Task: estimate the PBEsol on HSE06 geometries result for the Al–Ca complex (Al_Ga–Ca_Ga) in wurtzite GaN (charge +1, spin 1, about C1 symmetry, nucleus: Ga with 4 N at 1.92 to 1.96 Å, 1.96 Å from the atom with the most spin, mean of 2 alike) (remark: the isotropic part lacks core polarization).
Answer: A_iso(⁶⁹Ga) -29.2 MHz and dipolar hyperfine coupling T(⁶⁹Ga) (A∥ = A_iso + 2T) 1.13 MHz